Calculated properties

- MoSb2 (space group Pnnm, orthorhombic), in the CrSb2 lattice: PBEsol average nearest-neighbor distance 2.645 Å, average nearest-neighbor distance at the 6-coordinate Mo site 2.652 Å
- Nb2TaHfC4 (space group P-6m2, hexagonal), -1.5% [0001] uniaxial strain: SevenNet-0 (machine-learned potential) V/N 13.6 Å^3/atom
- Ge4SSe2Te (space group Pm, monoclinic), +1% (001) biaxial strain: r2SCAN calculated bandgap 0.87 eV
- PtNbSSe3 (space group P3m1, trigonal), in the VPtSSe3 lattice: PBEsol+D3(BJ)-ATM density of states N(E) averaged over approximately E_F ± 0.2 eV 0.506 states/eV per atom
- Fe3Mn5 (space group I4/mmm, tetragonal): MEAM (force field) bulk modulus K 150 GPa
- Mo2TiZrSi8 (space group Pm, monoclinic): r2SCAN+rVV10 (remark: doubtful: it includes the strain energy of another functional's geometry) formation energy per atom -0.36 eV/atom
- MoWO6 (space group Imma, orthorhombic), under an applied pressure of 4.5 GPa: PBEsol calculated minimum direct energy gap 0.180 eV
- Sb4Se3Te3, 2D sheet, biaxial in-plane strain ε = +1.5%: HSE06@PBE calculated bandgap 0.53 eV